First-principles data

Compound  Symmetry  Theory  Calculated TASK lowest direct band gap minus fundamental band gap [eV]
Hg1 O3 Zr1  R-3c  TASK  0.00